Computed values

Q: What does G0W0@ωB97X-D3(BJ)//ωB97X-D3(BJ) give for gaseous CuO2 (name: copper dioxide) (remark: not checked against measurements; a ground state's spin is unsure)?
A: The electron binding energy of occupied level 13, numbered downward from the highest with degenerate levels taken together is 15.1 eV, the electron binding energy of occupied level 14, numbered downward from the highest with degenerate levels taken together is 15.5 eV, the electron binding energy of occupied level 15, numbered downward from the highest with degenerate levels taken together is 16.0 eV, the electron binding energy of occupied level 16, numbered downward from the highest with degenerate levels taken together is 27.8 eV and the electron binding energy of occupied level 17, numbered downward from the highest with degenerate levels taken together is 30.6 eV.

Task: estimate the G0W0@ωB97X-D3(BJ)//ωB97X-D3(BJ) result for gaseous Rh(O2CH) (name: (formato)rhodium) (remark: not checked against measurements).
Answer: electron binding energy of occupied level 13, numbered downward from the highest with degenerate levels taken together 19.5 eV, electron binding energy of occupied level 14, numbered downward from the highest with degenerate levels taken together 29.7 eV and electron binding energy of occupied level 15, numbered downward from the highest with degenerate levels taken together 32.6 eV

Q: What does G0W0@ωB97X-D3(BJ)//ωB97X-D3(BJ) give for gaseous Hf(EtCp)(NMe2) (name: (dimethylamido)(ethylcyclopentadienyl)hafnium) (remark: not checked against measurements; spin-contaminated)?
A: The electron binding energy of occupied level 13, numbered downward from the highest with degenerate levels taken together is 15.2 eV, the electron binding energy of occupied level 14, numbered downward from the highest with degenerate levels taken together is 15.5 eV, the electron binding energy of occupied level 15, numbered downward from the highest with degenerate levels taken together is 16.8 eV, the electron binding energy of occupied level 16, numbered downward from the highest with degenerate levels taken together is 17.6 eV, the electron binding energy of occupied level 17, numbered downward from the highest with degenerate levels taken together is 18.0 eV and the electron binding energy of occupied level 18, numbered downward from the highest with degenerate levels taken together is 19.5 eV.

Q: What does G0W0@ωB97X-D3(BJ)//ωB97X-D3(BJ) give for gaseous SeOBr (name: bromooxoselenium) (remark: not checked against measurements)?
A: The electron binding energy of occupied level 13, numbered downward from the highest with degenerate levels taken together is 25.2 eV, the electron binding energy of occupied level 14, numbered downward from the highest with degenerate levels taken together is 30.6 eV and the electron binding energy of occupied level 15, numbered downward from the highest with degenerate levels taken together is 31.5 eV.

Q: What does G0W0@ωB97X-D3(BJ)//ωB97X-D3(BJ) give for gaseous RuCl3 (name: ruthenium trichloride) (remark: not checked against measurements)?
A: The electron binding energy of occupied level 13, numbered downward from the highest with degenerate levels taken together is 14.0 eV, the electron binding energy of occupied level 14, numbered downward from the highest with degenerate levels taken together is 14.0 eV, the electron binding energy of occupied level 15, numbered downward from the highest with degenerate levels taken together is 14.5 eV, the electron binding energy of occupied level 16, numbered downward from the highest with degenerate levels taken together is 15.2 eV, the electron binding energy of occupied level 17, numbered downward from the highest with degenerate levels taken together is 15.2 eV and the electron binding energy of occupied level 18, numbered downward from the highest with degenerate levels taken together is 25.1 eV.

Q: What does G0W0@ωB97X-D3(BJ)//ωB97X-D3(BJ) give for gaseous dioxane (name: 1,4-dioxane) (remark: not checked against measurements)?
A: The electron binding energy of occupied level 13, numbered downward from the highest with degenerate levels taken together is 21.8 eV, the electron binding energy of occupied level 14, numbered downward from the highest with degenerate levels taken together is 22.7 eV, the electron binding energy of occupied level 15, numbered downward from the highest with degenerate levels taken together is 25.1 eV, the electron binding energy of occupied level 16, numbered downward from the highest with degenerate levels taken together is 31.4 eV and the electron binding energy of occupied level 17, numbered downward from the highest with degenerate levels taken together is 32.5 eV.

Q: What does G0W0@ωB97X-D3(BJ)//ωB97X-D3(BJ) give for gaseous SiMe3(dmae) (name: (2-dimethylaminoethoxy)trimethylsilane)?
A: The electron binding energy of occupied level 13, numbered downward from the highest with degenerate levels taken together is 15.6 eV, the electron binding energy of occupied level 14, numbered downward from the highest with degenerate levels taken together is 16.1 eV, the electron binding energy of occupied level 15, numbered downward from the highest with degenerate levels taken together is 16.5 eV, the electron binding energy of occupied level 16, numbered downward from the highest with degenerate levels taken together is 17.2 eV and the electron binding energy of occupied level 17, numbered downward from the highest with degenerate levels taken together is 19.4 eV.

Task: estimate the G0W0@ωB97X-D3(BJ)//ωB97X-D3(BJ) result for gaseous InMe(NH2) (name: amido(methyl)indium) (remark: not checked against measurements).
Answer: electron binding energy of occupied level 13, numbered downward from the highest with degenerate levels taken together 25.6 eV